Simulation summary

We ran HSEsol on LiSeSbS (space group Pm) (+1.5% shear strain between [001] and [010]) (remark: doubtful: the k-points may have missed a band edge, or a crossing of bands) and found that its calculated lowest direct band-gap energy E_dir is 0.194 eV.

We ran DD-PBE0 on thortveitite-type indium disilicate (+2% uniaxial strain along [001]) (remark: doubtful: the step to a band edge, which was taken from another method's bands, may not hold here) and found that its calculated band gap is 6.18 eV.